Computed values

Within PBE, Ga4Sc3AlP8 in Fmm2 (remark: doubtful: it includes the strain energy of another functional's geometry) is found to have an alloy formation enthalpy from the P-4m2 parent compounds GaAlP2 and GaScP2 of 16.81 meV/atom.